Crystal	Space group	Case	Method	Remark	Result
Al₆CuCoPt₄	I4/mmm	(001) in-plane biaxial strain of +0.5%	PET-OMAD-S (machine-learned potential)	-	strain energy 0.234 meV per atom; average of the two in-plane principal stresses (tension taken as positive) 0.577 GPa
Bi₂NiMn₆	P6̄2m	-	r2SCAN	doubtful	net spin moment 0.05 μB per atom
CSe	Pnma	-	LMBJ	doubtful	hole conductivity effective mass (directional harmonic mean) 7.045 m0
Mn2PtAl3	Pmmm	spins up-up-down-down	HISS	doubtful: it relaxed to a cell whose proportions differ from the given one's by over 8%	electronic DOS in a window of about ±0.4 eV centered on the Fermi energy 0.254 states/eV per atom; largest on-site spin moment 4.093 μ_B; energy difference ΔE with respect to the FM-initialised solution -89.27 meV per Mn atom